First-principles data

Task: estimate the r2SCAN meta-GGA result for the (1 1 0) facet of orthorhombic N₄W₂Zr in Pnnm, orthorhombic.
Answer: E_vac − EF 4.55 eV